First-principles data

When Co1 Fe5 [P-3m1] is calculated with DFT (r2SCAN), the formation energy from the elements is -0.1 eV atom⁻¹.

We ran r²SCAN+rVV10 with the gap of HSE06, with independent particles on In2 S3 [R-3c] and found that its largest principal refractive index in the long-wavelength limit is 2.75 and its Wemple–DiDomenico oscillator energy is 5.0 eV.